Task: estimate the harmonic transition-state theory on RPBE//rev-vdW-DF2 result for the surface reaction Ru(CO)3_ads → Ru(CO)2_ads + CO_ads over Ru(10-15).
Answer: log10(k_f/s⁻¹) at 200 °C 13.0, log10(k_f/s⁻¹) at 300 °C 13.1, log10(k_f/s⁻¹) at 400 °C 13.1 and log10 k_b (s⁻¹ per site, unit coverages) at 300 °C 12.1

Q: What does harmonic transition-state theory on rev-vdW-DF2 give for the reaction SiF2CH3* → CH3* + SiF2* on Si-terminated MnP-type RhSi(011) (axes b < a < c) (remark: this method missed its lab check on barriers)?
A: The log10(k_f/s⁻¹) at 200 °C is 6.2, the log10(k_f/s⁻¹) at 300 °C is 7.3, the log10(k_f/s⁻¹) at 400 °C is 8.1 and the log10 k_b (s⁻¹ per site, unit coverages) at 300 °C is 2.9.

Task: estimate the harmonic transition-state theory on RPBE//rev-vdW-DF2 result for cleavage of chlorine from surface-bound SiCl3N(CH3)2, with SiCl2N(CH3)2 and Cl both staying adsorbed, on TaSi2(10-12) terminated by silicon (remark: the reactant is unbound in this method, so this means little).
Answer: log10(k_f/s⁻¹) at 200 °C 1.4, log10(k_f/s⁻¹) at 300 °C 3.2 and log10(k_f/s⁻¹) at 400 °C 4.4

Q: What does harmonic transition-state theory on rev-vdW-DF2 give for the elementary step Mo(C6H6)* + * → Mo* + C6H6* on Mo(321) (remark: this method missed its lab check on barriers; the barrier may be far too high, as the path may not begin at the reactant's lowest pose; DFT didn't follow the whole path)?
A: The log10(k_f/s⁻¹) at 200 °C is 1.3, the log10(k_f/s⁻¹) at 300 °C is 3.4, the log10(k_f/s⁻¹) at 400 °C is 4.8 and the log10 k_b (s⁻¹ per site, unit coverages) at 300 °C is 4.5.

Task: estimate the harmonic transition-state theory on optB88-vdW//rev-vdW-DF2 result for C6* (chain) → CCCCC* + C* on Ir(111) (chain-C6: a chain of bare carbon atoms) (remark: the same calculation in rev-vdW-DF2 missed its lab check on barriers).
Answer: log10(k_f/s⁻¹) at 200 °C -2.4, log10(k_f/s⁻¹) at 300 °C 0.3, log10(k_f/s⁻¹) at 400 °C 2.3 and log10 k_b (s⁻¹ per site, unit coverages) at 300 °C 0.6

Task: estimate the harmonic transition-state theory on optB88-vdW//rev-vdW-DF2 result for the reaction Ni(acac)2* → Ni(CH3C(O)CC(CH3)O)(acac)* + H* on Al/Ni-terminated NiAl(110) precovered with 7.3 CH3 per nm² (1.64 nm² cell, acac: acetylacetonate) (remark: the same calculation in rev-vdW-DF2 missed its lab check on clean surfaces' barriers; may be too fast, as any rise to the separated fragments isn't counted).
Answer: log10(k_f/s⁻¹) at 200 °C -11.5, log10(k_f/s⁻¹) at 300 °C -7.6, log10(k_f/s⁻¹) at 400 °C -4.8 and decadic logarithm of the reactive sticking coefficient at 300 °C in the absence of blocking by the layer -16.7

Task: estimate the harmonic transition-state theory on optB88-vdW//rev-vdW-DF2 result for PO* + * → O* + P* on Co/Si-terminated CoSi(100), with * a surface site (remark: the same calculation in rev-vdW-DF2 missed its lab check on barriers).
Answer: log10(k_f/s⁻¹) at 200 °C 10.6, log10(k_f/s⁻¹) at 300 °C 11.0, log10(k_f/s⁻¹) at 400 °C 11.3 and log10 k_b (s⁻¹ per site, unit coverages) at 300 °C 8.5

Task: estimate the harmonic transition-state theory on optB88-vdW//rev-vdW-DF2 result for AlHF* → AlF* + H* on Rh(111) (remark: the same calculation in rev-vdW-DF2 missed its lab check on barriers; a bond is so stretched that an adsorbate may be little more than its pieces).
Answer: log10(k_f/s⁻¹) at 200 °C 13.0, log10(k_f/s⁻¹) at 300 °C 13.1 and log10(k_f/s⁻¹) at 400 °C 13.1

Q: What does harmonic transition-state theory on optB88-vdW//rev-vdW-DF2 give for the reaction CH3OH* → CH3O* + H* on Si-terminated IrSi(011) (axes b < a < c) (remark: the same calculation in rev-vdW-DF2 missed its lab check on barriers)?
A: The log10(k_f/s⁻¹) at 200 °C is 11.6, the log10(k_f/s⁻¹) at 300 °C is 11.8, the log10(k_f/s⁻¹) at 400 °C is 11.9, the log10 k_b (s⁻¹ per site, unit coverages) at 300 °C is 3.7 and the base-10 logarithm of the reactive sticking coefficient at 300 °C is 0.0.

Task: estimate the harmonic transition-state theory on optB88-vdW//rev-vdW-DF2 result for the reaction Al(CH3)2ClI* → Al(CH3)ClI* + CH3* on Al-terminated γ-TiAl(110) (remark: the same calculation in rev-vdW-DF2 missed its lab check on barriers).
Answer: log10(k_f/s⁻¹) at 200 °C 0.3, log10(k_f/s⁻¹) at 300 °C 2.5, log10(k_f/s⁻¹) at 400 °C 4.0 and log10 k_b (s⁻¹ per site, unit coverages) at 300 °C 1.0

Task: estimate the harmonic transition-state theory on optB88-vdW//rev-vdW-DF2 result for the reaction SiClOC(CH3)(CHC(CH3)(O))* → SiOC(CH3)(CHC(CH3)(O))* + Cl* on Si-terminated NiSi2(111) (remark: the same calculation in rev-vdW-DF2 missed its lab check on barriers).
Answer: log10(k_f/s⁻¹) at 200 °C 5.9, log10(k_f/s⁻¹) at 300 °C 7.1, log10(k_f/s⁻¹) at 400 °C 8.0 and log10 k_b (s⁻¹ per site, unit coverages) at 300 °C 6.0

Q: What does harmonic transition-state theory on rev-vdW-DF2 give for cyclo[C(CH2CH3)(SiH)CHCHCHCH](ad) → C2H5C5H4(ad) + SiH(ad) on NiSi(111) (Ni/Si termination) (remark: this method missed its lab check on barriers; the surface itself rearranges)?
A: The log10(k_f/s⁻¹) at 200 °C is 7.6, the log10(k_f/s⁻¹) at 300 °C is 8.6 and the log10(k_f/s⁻¹) at 400 °C is 9.3.

Task: estimate the harmonic transition-state theory on RPBE//rev-vdW-DF2 result for the reaction SiC* → C* + Si* on Si-terminated PtSi(011) (axes b < a < c).
Answer: log10(k_f/s⁻¹) at 200 °C 1.8, log10(k_f/s⁻¹) at 300 °C 3.9, log10(k_f/s⁻¹) at 400 °C 5.3 and log10 k_b (s⁻¹ per site, unit coverages) at 300 °C 8.9

Q: What does harmonic transition-state theory on rev-vdW-DF2 give for the reaction CH3NH2* → CH2NH2* + H* on Si-terminated TiSi(210) (axes b < c < a) (remark: this method missed its lab check on barriers)?
A: The log10(k_f/s⁻¹) at 200 °C is 0.9, the log10(k_f/s⁻¹) at 300 °C is 2.9, the log10(k_f/s⁻¹) at 400 °C is 4.3, the log10 k_b (s⁻¹ per site, unit coverages) at 300 °C is 8.1 and the base-10 logarithm of the reactive sticking coefficient at 300 °C is -2.2.

Q: What does harmonic transition-state theory on rev-vdW-DF2 give for the reaction Ta(N(CH3)2)2(NH2)* → Ta(N(CH3)2)(NH2)* + N(CH3)2* on N-terminated ε-TaN(10-11) (remark: this method missed its lab check on barriers)?
A: The log10(k_f/s⁻¹) at 200 °C is 5.7, the log10(k_f/s⁻¹) at 300 °C is 6.9, the log10(k_f/s⁻¹) at 400 °C is 7.7 and the log10 k_b (s⁻¹ per site, unit coverages) at 300 °C is 3.9.

Q: What does harmonic transition-state theory on rev-vdW-DF2 give for the reaction CH3CCH* → CH2CCH* + H* on Si-terminated CoSi2(111) (remark: this method missed its lab check on barriers)?
A: The log10(k_f/s⁻¹) at 200 °C is -1.2, the log10(k_f/s⁻¹) at 300 °C is 1.2, the log10(k_f/s⁻¹) at 400 °C is 3.0, the log10 k_b (s⁻¹ per site, unit coverages) at 300 °C is 6.3 and the base-10 logarithm of the reactive sticking coefficient at 300 °C is 0.0.

Task: estimate the harmonic transition-state theory on rev-vdW-DF2 result for the CH3CH2C(O)CHCHCHCH* + O* → CH3CH2C(O)CCHCHCH* + OH* step on the (0001) surface of Co (remark: this method missed its lab check on barriers).
Answer: log10(k_f/s⁻¹) at 200 °C, per site at unit coverages -0.6, log10(k_f/s⁻¹) at 300 °C, per site at unit coverages 1.8, log10(k_f/s⁻¹) at 400 °C, per site at unit coverages 3.6 and log10 k_b (s⁻¹ per site, unit coverages) at 300 °C 2.7

Q: What does harmonic transition-state theory on rev-vdW-DF2 give for the reaction SiHI3* → SiHI2* + I* on Si-terminated C49-TiSi2(021) (axes a < c < b) (remark: this method missed its lab check on barriers; the saddle is mainly another motion than the bond's breaking)?
A: The log10(k_f/s⁻¹) at 200 °C is 11.2, the log10(k_f/s⁻¹) at 300 °C is 11.4, the log10(k_f/s⁻¹) at 400 °C is 11.6 and the base-10 logarithm of the reactive sticking coefficient at 300 °C is -0.5.

Q: What does harmonic transition-state theory on RPBE//rev-vdW-DF2 give for the reaction CCHNHC* → CCHNC* + H* on Ni(111)?
A: The log10(k_f/s⁻¹) at 200 °C is -2.6, the log10(k_f/s⁻¹) at 300 °C is 0.2, the log10(k_f/s⁻¹) at 400 °C is 2.2 and the log10 k_b (s⁻¹ per site, unit coverages) at 300 °C is -0.5.

Task: estimate the harmonic transition-state theory on r²SCAN+rVV10//rev-vdW-DF2 result for the reaction Al(dmap)(CH3)* → Al(CH3)* + dmap* on Cu(111) (dmap: 1-dimethylamino-2-propoxide) (remark: the same calculation in rev-vdW-DF2 missed its lab check on barriers; the saddle has no imaginary mode on a rigid slab; DFT didn't follow the whole path).
Answer: log10(k_f/s⁻¹) at 200 °C -2.2, log10(k_f/s⁻¹) at 300 °C 0.3, log10(k_f/s⁻¹) at 400 °C 2.2 and log10 k_b (s⁻¹ per site, unit coverages) at 300 °C 6.7

Q: What does harmonic transition-state theory on RPBE//rev-vdW-DF2 give for the reaction acac* → CH3C(CH)O* + CH3CO* on Al-terminated RuAl(100) (acac: acetylacetonate)?
A: The log10(k_f/s⁻¹) at 200 °C is 9.4, the log10(k_f/s⁻¹) at 300 °C is 10.0, the log10(k_f/s⁻¹) at 400 °C is 10.5 and the log10 k_b (s⁻¹ per site, unit coverages) at 300 °C is 7.8.

Q: What does harmonic transition-state theory on RPBE//rev-vdW-DF2 give for loss of one Br atom from adsorbed SiBr3N(CH3)2 to the surface, forming SiBr2N(CH3)2* and Br*, on Si-terminated MoSi2(112) in the tetragonal phase (remark: the reactant is unbound in this method, so this means little)?
A: The log10(k_f/s⁻¹) at 200 °C is 5.8, the log10(k_f/s⁻¹) at 300 °C is 7.1 and the log10(k_f/s⁻¹) at 400 °C is 7.9.

Task: estimate the harmonic transition-state theory on optB88-vdW//rev-vdW-DF2 result for the reaction Al(CH3CH(CH2)CH3)2* + TiF4* → Al(CH3CH(CH2)CH3)2F* + TiF3* on Al-terminated Al3Ti(110) (remark: the same calculation in rev-vdW-DF2 missed its lab check on barriers; the barrier may be too low, as DFT didn't follow the whole path).
Answer: log10(k_f/s⁻¹) at 200 °C, per site at unit coverages 1.5, log10(k_f/s⁻¹) at 300 °C, per site at unit coverages 3.5, log10(k_f/s⁻¹) at 400 °C, per site at unit coverages 5.0 and log10 k_b (s⁻¹ per site, unit coverages) at 300 °C 7.9

Q: What does harmonic transition-state theory on r²SCAN+rVV10//rev-vdW-DF2 give for Ti(NH)I2* → Ti(HI)NI* on N/Ti-terminated TiN(100) (remark: the same calculation in rev-vdW-DF2 missed its lab check on barriers)?
A: The log10(k_f/s⁻¹) at 200 °C is -17.9, the log10(k_f/s⁻¹) at 300 °C is -12.4, the log10(k_f/s⁻¹) at 400 °C is -8.6 and the common logarithm of the rate constant of the back reaction in s⁻¹ at 300 °C is 10.4.